DFT results

With r2SCAN, we obtain for Ga5Ti6O16 [R-3m, no. 166] a heat of formation of -2.6 eV atom⁻¹.

With HSE06+D3, we obtain for W7S30 [P1, no. 1] a heat of formation of -0.5 eV atom⁻¹.

Calculations on Ni2Sb [P4/nmm, no. 129] with r2SCAN yield a heat of formation of -0.1 eV atom⁻¹.

Calculations on Ba2(BO3)I [P-3m1] with r2SCAN+rVV10 yield a heat of formation of -2.9 eV atom⁻¹.

Calculations on Li3Ta8Ir8Al3Sn3Ge2 [R3m, no. 160] with r2SCAN yield a heat of formation of -0.7 eV atom⁻¹.

With r2SCAN, we obtain for Pa2CuAu3 [Fmmm] a heat of formation of -0.5 eV atom⁻¹.

Calculations on Li2Ca11Mg21Ga2O36 [P3m1, no. 156] with PBE0 yield a heat of formation of -2.7 eV atom⁻¹.

Calculations on Li2Ba2Mg2Al2GeSiN8 [C2, no. 5] with r2SCAN yield a heat of formation of -1.1 eV atom⁻¹.